Simulation summary

formula & functional & remark & thermochemical threshold Eth(0 K) [eV] \\
\hline
gas-phase dissociative ionization e⁻ + Se(SiMe3)2 → Se(SiMe3) + SiMe3⁺ + 2 e⁻ & r²SCAN-D4//ωB97X-D3(BJ) & not checked against measurements & 9.70 \\